Simulation summary

Compound	Case	Theory	Remark	⁶⁷Zn NMR quadrupolar coupling parameter C_Q [MHz]
amorphous InGaZnO₄ generated with a cooling rate of 3 K/ps	Zn atom (bonded to 4 O; 2.95 Å from the defect) at interstitial H (charge -1; as a hydroxyl; nearest metals In at 2.3 Å, Ga at 2.5 Å, In at 2.5 Å, Ga at 2.8 Å and Zn at 3.0 Å)	HSE06 on r2SCAN geometries	such values missed their lab check; a learned potential made the glass; metals trap two of the electrons, and in HSE06 such forms are almost never as stable as charge +1	24.1